DFT results

compound  space group  case  functional  remark  result
TaNb2Al  P4/mmm, No. 123  (110) face, film 11.9 angstroms in thickness  DFT (LDA)  -  DOS within ~0.2 eV of E_F 0.975 states/eV per atom
CaScHf2N4  Imma, No. 74  (110) face, film 6.9 angstroms in thickness  DFT-HSE06  -  calculated band gap 0.0 eV
Cd5HgTe6  C2  (100) surface, 20.7 Å film  WC  doubtful: it includes the strain energy of another functional's geometry  γ_surf 0.3 J/m²
Fe2PtAl3  P4/mmm, No. 123  neutral Fe vacancy defect (Vac_Fe), cell size N_atoms = 24  DFT-PBEsol  -  DOS within ~0.4 eV of E_F 0.734 states/eV per atom; spin polarisation near the Fermi level -3.45 %; net magnetic moment of the simulation cell (spin only) 0.246 μ_B; largest atomic spin magnetic moment 0.082 μ_B
delafossite PtCoO2  -  Ga-on-Pt substitution (Ga_Pt), sublattice concentration 1/7  DFT-r2SCAN  doubtful  DOS within ~0.4 eV of E_F 0.184 states/eV per atom
HgMoIr2  P4/mmm, No. 123  -  PET-OMat-S (machine-learned potential)  -  G_Hill 75.81 GPa; Young's modulus (Voigt–Reuss–Hill average) 202.5 GPa; C11 362.8 GPa; C12 114.0 GPa; C13 155.8 GPa; C33 275.8 GPa
Sr2MgRhO6  I4/m, No. 87  -  vdW-DF-C09  not the ground state  DOS within ~0.4 eV of E_F 0.643 states/eV per atom
Ba3Al2GeSi  C2/c, No. 15  -  BEEF-vdW  -  DOS within ~0.4 eV of E_F 0.485 states/eV per atom